According to r²SCAN, the (101̄) surface of WO₃ (tungstic oxide) [#3] (remark: perhaps lowered by a distortion) has a surface energy σ of 0.58 J/m2.
At the Boltzmann equation in r2SCAN level, KAl3SnBiSb3 [P3m1] (temperature: 300) shows a directionally averaged lattice thermal conductivity κL at 300 K from the r2SCAN phonon BTE of 4.92 W/(m K), a smallest principal value of the lattice thermal conductivity tensor at 300 K calculated with the r²SCAN functional of 1.08 W/(m K), a r2SCAN anisotropy ratio (max/min) of the lattice thermal conductivity κL at 300 K of 6.3, a mean relative phonon linewidth at 300 K (r2SCAN) of 0.6 % and a wave-like tunneling fraction of the lattice thermal conductivity at 300 K from the Boltzmann transport equation with r2SCAN of 0.87 %.
At the r²SCAN level, BC₂N [#160] shows a mass per unit volume of 3.48 g/cm3, an energy relative to competing phases of 281 meV atom⁻¹ and an atomization energy per atom of 6.96 eV per atom.
According to HSE, B₂AsP [#122] (temperature: 300) has a BTE-calculated κ_latt in the direction of easiest heat flow at 300 K (DFT-HSE06) of 293.12 W/(m K), an average lattice thermal conductivity without isotope scattering at 300 K from the Boltzmann transport equation using HSE06 of 306.56 W/(m K), a four-phonon scattering fraction for heat-carrying phonons at 300 K (BTE, HSE06) of 3.0 %, a thermal-conductivity-weighted median phonon mean free path at 300 K from HSE06 BTE calculations of 792.3 nm, a phonon thermal conductivity along a at 300 K from the BTE with HSE06 force constants of 293.12 W/(m K) and a bb component of the lattice thermal conductivity tensor at 300 K (BTE with HSE06 force constants) of 293.12 W/(m K).
According to r2SCAN+U, Cs₂Mo₄O₁₃ (caesium tetramolybdate) [#146] has an E_f of -2.04 eV per atom.
At the r²SCAN level, Mg₃B₃C₃Bi [#146] shows a mass per unit volume of 4.18 g/cm3, an energy relative to competing phases of 150 meV atom⁻¹, an atomization energy per atom of 4.98 eV per atom and a total density of states (TDOS) at EF of 0.02 per eV per atom.
At the r²SCAN level, Ti2GaO [P63/mmc] shows a cell volume per atom of 12.7 Å^3/atom.
At the a model fitted to full electron-phonon transport (PBEsol, on bands fitted to HSE06's, with spin-orbit coupling) level, PtSnS [P213] (carriers: both) shows a peak directionally averaged thermoelectric power factor for holes, predicted by a model fit to full matrix elements of 53 μW/(cm K²).
According to r2SCAN+rVV10, KTiO(NO₃)₃ [#4] has a B0 of 19 GPa.
According to an independent-particle absorption spectrum (r2SCAN, shifted to HSE06's gap), LaBiTc₂O₁₀ [#7] (gap: HSE06, wavelength: 589, thickness: 500) has a computed optical absorption edge minus bandgap of 0.05 eV, an index of refraction at 589 nm of 2.25 and a 589 nm birefringence of 0.029.
According to r2SCAN's bands fitted to HSE06's (with spin-orbit coupling), α-germanium monotelluride [#160] (temperature: 300, bands: hse06, carriers: holes, doping: 19) has a HSE06 band gap of the underlying bands, including spin–orbit coupling of 0.61 eV.
According to r²SCAN, Hf₃Sb₂O₉ [#5] has a shear elastic modulus of 77 GPa and a Young modulus of 196 GPa.